{"compound": "orthorhombic Pd3Au2Al", "space_group": "Cmmm", "system": "(001)-plane biaxial strain: -3%, cell clamped out of plane", "method": "DFT (r2SCAN)", "average DOS within approximately ±0.4 eV of the Fermi level [states/eV per atom]": 0.272, "strain energy per atom [meV atom⁻¹]": 33.56, "average in-plane stress (σ_xx + σ_yy)/2 (tensile > 0) [GPa]": -12.46}
{"compound": "trigonal TaWS2Te2", "space_group": "P3m1", "system": "under biaxial strain of -3.6% in the (0001) plane", "method": "r2SCAN+rVV10", "remark": "doubtful: the average over energy may be far from the value at the Fermi level itself, and can even change the other way", "average DOS within approximately ±0.4 eV of the Fermi level [states/eV per atom]": 0.488}